First-principles data

compound; symmetry; system; functional; remark; isotropic principal value of the elastic dipole (positive if it expands the crystal) [eV]
B2 NiAl; Pm-3m; Sn on Ni's site; RPBE; not checked against measurements; 14.8